Calculations on a Mg_Si-F_i pair in 4H-silicon carbide (4H polytype, charge 0, spin 1/2, on the quasi-cubic site of Si, about Cs symmetry, nucleus: Mg with 1 F at 1.79 Å, 4 C at 2.02 to 2.29 Å and 3 Si at 2.56 to 2.64 Å, part of the defect, 2.19 Å from the atom with the most spin) with r²SCAN on HSE06 geometries yield a ²⁵Mg quadrupolar coupling constant CQ of -17.2 MHz and a N↑ − N↓ in the atom's Voronoi cell of 0.043 electrons.
With LC-ωPBE-D3(BJ)/SMD//B3LYP-D4 with no outer waters and a literature proton hydration energy, we obtain for the conversion of [Sn(C2H6O7P2)(H2O)3] to [Sn(C2H6O7P2)(OH)(H2O)]⁻ in water by H⁺ dissociation coupled with H2O elimination (ligand, in any protonation state: 1-hydroxyethane-1,1-diphosphonate) (remark: the same calculation in ωB97M-V/SMD missed its lab check; the method's mean absolute error on like measurements is 4.1 log units) a −log Ka at 25 °C of 1.2.
With PBE0-D3(BJ)/SMD//B3LYP-D4, we obtain for the cleavage of the Ge–Si bond by aqueous OH⁻ in the Ge(OH)F2-SiH3 cluster model of SiGe (3 further explicit waters, etchant at 1 mol/L, associative path) (remark: this method missed its lab check; the change with temperature is unreliable; ωB97M-V's barriers for Ge and SiGe are far above those from measured etch rates) a lg(k/s⁻¹) per bond from Eyring theory at 80 °C and c(etchant) = 1 mol/L of -7.9.
Calculations on an In atom (neighbours O at 2.10, 2.10, 2.22, 2.23, 2.23 and 2.24 Å; nearest metal Ga at 3.02 Å; 5.2 Å from the defect) at an O vacancy holding one H (charge 0; as H on metal; the missing O was bonded to 1 In, 1 Ga and 1 Zn; nearest metals In at 2.1 Å, Zn at 2.1 Å, Ga at 3.0 Å, Ga at 3.5 Å and Zn at 3.7 Å) in low-density a-InGaZnO4 model with ρ = 4.75 g·cm⁻³ with HSE06 on r²SCAN geometries (remark: not checked against measurements; a learned potential made the glass; this method's Ga and In couplings were 30 to 70% too small in two measured radicals; the isotropic part lacks core polarization; this form is never the stable one in HSE06) yield a ¹¹⁵In Fermi contact hyperfine coupling of 65.7 MHz, a ¹¹⁵In A-tensor principal value (smallest by absolute value) of 62.3 MHz, a principal ¹¹⁵In hyperfine coupling constant of intermediate magnitude of 62.9 MHz and a ¹¹⁵In HFCC (largest-magnitude principal component) of 71.8 MHz.
With B3LYP-D4/C-PCM, we obtain for the second intermediate in the aqueous cleavage of the Si-F bond of Si(OH)3-F by water (4 further explicit waters, in pure water, associative path; at this point: adduct) a Si–F distance to the leaving group of 1.744 Å.
With r²SCAN ΔSCF on r²SCAN+rVV10 geometries, we obtain for a surface O atom (bonded to 3 Hf, and to Sn of the adsorbate; 1.6 Å below the adsorbate-free surface's top heavy atom) beside the adsorbed product of the step O-H* + Sn(NMe2)4 → O-Sn(NMe2)3* + HNMe2 on hydroxylated monoclinic (-111) HfO2 with surface densities of 2.3 × 10¹⁴ cm⁻² terminal OH, 2.3 × 10¹⁴ cm⁻² bridging OH and 2.3 × 10¹⁴ cm⁻² H2O (coverage 0.76 per nm²) (remark: its lab check passed, but had no case like this; the product may have lower forms) an O 1s core-level binding energy (CLBE, from the surface's pre-adsorption vacuum level, aligned to one measured peak) of 534.62 eV, a ΔBE(O 1s) vs. the substrate peak of -0.12 eV, an initial-state component of the O 1s binding energy shift with respect to the substrate line of -0.04 eV and a relaxation contribution to the O 1s chemical shift with respect to the substrate peak of -0.08 eV.
Calculations on Cl on Se's site in free-standing monolayer 1T-PtSe2 with hybrid DFT (HSE06) (remark: a charge is only barely stable; such values missed their lab check) yield a (0/-1) charge transition level above the VBM of 1.83 eV, a (0/-1) charge transition level below the CBM of 0.14 eV and a position of the 0/-1 defect transition level relative to E_vac of -4.30 eV.
Calculations on the reaction Ir(C2H4)2(Cp)* → Ir(cyclo[CCHCHCHCH])(C2H4)2* + H* on Ir(111) with RPBE//rev-vdW-DF2 (remark: the barrier may be too low, as DFT didn't follow the whole path; no saddle, as the path falls straight to the products; the reactant is unbound in this method, so this means little) yield a forward barrier on the proposed reaction coordinate, measured from the adsorbed reactant of 0.30 eV.